formula	symmetry	theory	result
Ba4FeNbO8	Cmmm	r2SCAN+U	shear modulus 53 GPa; Young's modulus 136 GPa
Rb2Lu4Cu4S9	C2/m	r2SCANh	volume 20.9 Å³/atom